DFT results

According to r2SCAN+U+rVV10, the (0001) surface of majindeite (Mg2Mo3O8) (remark: may be polar) has a γ_surf of 1.55 J/m2.

According to DFT (r2SCAN), a Na4Cu6Mg2As4S13(211) slab (I-42m, #121) (remark: may be polar) has a γ_surf of 0.40 J/m2.

According to DFT (r2SCAN), the (310) surface of Si2BC2P (Cmc21) has a γ_surf of 2.09 J/m2.

According to DFT (r2SCAN), a KNa2VO4(101) slab (I-42m, #121) has a γ_surf of 0.49 J/m2.

At the DFT (r2SCAN) level, the (001) surface of BaCaPd4Si4 (P4/nmm) shows a γ_surf of 0.79 J/m2.

According to DFT (PBEsol), a VRe4B3(001) slab (I4/mcm, #140) has a γ_surf of 3.45 J/m2.

At the DFT (r2SCAN) level, the (011) surface of Zr36Ni11PbN12 (Pmm2) (no spin) shows a γ_surf of 1.90 J/m2.

According to DFT (PBEsol), a Pt4Ge2SiB(100) slab (P21, #4) has a γ_surf of 0.97 J/m2.

According to DFT (r2SCAN), the (001) surface of LaCu16Hg7AlSi7Te32 (P-42m) (remark: may be polar) has a γ_surf of 0.37 J/m2.

According to DFT (r2SCAN), the (111) surface of SrIr2 (Fd-3m) has a γ_surf of 1.27 J/m2.

According to DFT (r2SCAN), a Zr3Ta2N6(0001) slab (P-3m1, #164) has a γ_surf of 0.06 J/m2.

According to DFT (r2SCAN), the (110) surface of Ba2AlNbO6 (Fm-3m) (remark: may be polar) has a γ_surf of 3.28 J/m2.